Q: What does transition-state theory on optB88-vdW//r2SCAN+rVV10 give for the reaction O-H* + ZrCl4 → O-ZrCl3* + HCl at a full inhibitor layer of butanethiol (bound by BuSH + OH* → C4H9S* + H2O; 3.3 per nm²), less one molecule per cell, on amorphous HfO2 with 6.7 OH per nm² (1.19 nm² cell, gas at 10 Pa) (remark: not checked against measurements; an unconfirmed saddle; one patch of a glass that a learned potential made; the separated products may be too high; with estimated vibrations)?
A: The common logarithm of the net per-site reaction rate in s⁻¹ at 150 °C, competition from other reactions ignored is 1.8, the common logarithm of the net per-site reaction rate in s⁻¹ at 250 °C, competition from other reactions ignored is 3.9 and the common logarithm of the net per-site reaction rate in s⁻¹ at 350 °C, competition from other reactions ignored is 4.0.

Task: estimate the transition-state theory on rev-vdW-DF2//r2SCAN+rVV10 result for the reaction [C4H9S]* + AlHMe2 → Me* + [C4H9S]AlHMe (AlHMe2 = hydridodimethylaluminium) at a full inhibitor layer of butanethiol (bound by BuSH → C4H9S* + ½ H2; 5.6 per nm²) on bare TiN(100) (1.78 nm² cell, gas at 10 Pa) (remark: not checked against measurements; from a constrained structure, not a true saddle; in the adsorbed product the ligand only bridges to the surface; other bonds change too; the reference layer relaxed to a lower form; the top may be a constrained point on the way into the layer; with estimated vibrations).
Answer: common logarithm of the rate coefficient for the reverse process (per second) at 250 °C 8.4

Q: What does ωB97M-V//r2SCAN+rVV10 give for the reaction O-[C3H9Si]* + HfCl4 → O-HfCl3* + [C3H9Si]Cl at a full inhibitor layer of (dimethylamino)trimethylsilane (bound by SiMe3(NMe2) → SiC3H9* + C2H6N*; 0.7 per nm²) on dried amorphous SiO2, with strained, exposed Si and 1.4 free OH per nm² (1.45 nm² cell) (remark: not checked against measurements; one patch of a glass that a learned potential made; the slab has a lower form)?
A: The transition-state energy referenced to the reactants at infinite separation is 1.05 eV, the ETS − EIS, with the adsorbed state as initial state (IS) is 2.11 eV, the energy of the adsorbed products relative to the separated reactants is 0.21 eV and the reaction energy to the fully separated products, referenced to the separated reactants is 0.07 eV.

Q: What does transition-state theory on r2SCAN+rVV10 give for the reaction MoOCl4 → MoOCl3* + Cl* at a full inhibitor layer of butanethiol (bound by BuSH → C4H9S* + ½ H2; 6.1 per nm²) on bare W(110) (1.48 nm² cell, gas at 10 Pa) (remark: not checked against measurements; each molecule is taken to wait as the bound ion; from a constrained structure, not a true saddle; the inhibitors move aside, over an unknown barrier; the top may be a constrained point on the way into the layer; with estimated vibrations)?
A: The common logarithm of the rate coefficient for the reverse process (per second) at 400 °C is -0.4.